Computed values

## adsorbate-free Ir (111) facet, surface Ir atom (bonded to 9 Ir, and to Ru of the adsorbate; level with the adsorbate-free surface's top heavy atom; one of 2 alike) beside reacted RuCp2 (split into C10H8Ru (on Ir) and 2 × H (on Ir)), adsorbed at a surface density of 0.98 × 10¹⁴ per cm²
RPBE ΔSCF on r²SCAN+rVV10 geometries results
remark: its lab check passed, but had no case like this; other products may be lower
binding energy Eb of the iridium 4f7/2 level with respect to the Fermi energy after calibration to one experimental line: 60.35 eV
ΔEB(Ir 4f7/2) relative to the substrate line: -0.46 eV